First-principles data

crystal	space group	method	remark	result
Zn₂GeSiN₄	I-4, #82	r2SCAN	signs depend on the cell's orientation	d14 coefficient 2.7 pC/N; d15 coefficient -0.1 pC/N; d31 coefficient -0.2 pC/N; d36 coefficient 2.2 pC/N
GeTeSe	P1, #1	r2SCAN+rVV10 and r2SCAN	signs depend on the cell's orientation	d11 coefficient -2.9 pC/N; d12 coefficient 0.3 pC/N; d13 coefficient 9.3 pC/N; d14 coefficient -10.9 pC/N; d15 coefficient -11.0 pC/N; d16 coefficient -14.9 pC/N